When Si in solid solution in Ru-Al compound Ru$_{2}$Al$_{3}$ in I4/mmm (chemical-potential range limited by precipitation of the pure elements or by vacancies forming spontaneously, without other compounds as competing phases) is calculated with PBEsol on r2SCAN geometries (remark: the same calculation in r2SCAN missed its lab check; may not be converged with the cell's size; this route is in doubt), the equilibrium activation energy of diffusion by Ru vacancies, from its most stable site (Ru-rich) is 7.82 eV and the equilibrium activation energy of diffusion by Ru vacancies, from its most stable site (Al-rich) is 3.34 eV.